- Mn4Si7 (P-4c2): HISS computed VBM–CBM gap 1.5 eV [observed: band gap = 0.6 eV (from intrinsic conduction above 500 C, compositions MnSi1.73 to MnSi1.75)]
- Mg2HfZrN4 (P2/m), +1% biaxial strain in the (001) plane: HSE06 hybrid DFT computed VBM–CBM gap 2.1 eV
- Ga2AlN2P (Imm2): HSE06 hybrid DFT computed VBM–CBM gap 1.1 eV
- InAg3P2O8 (C2/m), +1.5% biaxial strain in the (001) plane: DFT (PBEsol) computed VBM–CBM gap 1.2 eV
- KLuO2 (R-3m): r2SCAN meta-GGA computed VBM–CBM gap 1.3 eV
- Cs2Ca2H2Cl3F (Cmcm): TM computed VBM–CBM gap 3.6 eV
- OsRb4O4 (C2/m): evGW0@r2SCAN computed VBM–CBM gap 2.9 eV
- ZnPb3SSe3 (Amm2), at 0.5 GPa: evGW0@r2SCAN computed VBM–CBM gap 0.9 eV